compound, symmetry, method, remark, result
FrTbO2, P63/mmc, hybrid DFT (HSE06), 4f levels left out, calculated band gap 4.0 eV
C15H16O2S, P-1, r2SCAN+rVV10, -, C 2p electron count per atom (filled states) 2.8; C 2p-band center vs. VBM (occupied states) -5.12 eV; H 1s electron count per atom (filled states) 0.7; H 1s-band center vs. VBM (occupied states) -5.65 eV; O 2p electron count per atom (filled states) 4.6; O 2p-band center vs. VBM (occupied states) -4.98 eV
cesium lanthanum magnesium selenide CsLaMgSe3, Cmcm, r2SCAN+rVV10, -, effective electron mass in the a direction 0.45 mₑ; effective electron mass in the c direction 1.2 mₑ; electron effective mass me* along the b direction 1.2 mₑ
Ca3Ag3Zn intermetallic, C2/m, DFT (r2SCAN), -, zinc electric field gradient (Vzz) 2.20 ×10²¹ V/m²; asymmetry parameter of the electric field gradient at Zn 0.09; absolute value of the nuclear quadrupole coupling constant of zinc 6.48 MHz; highest Zn NQR frequency 1.94 MHz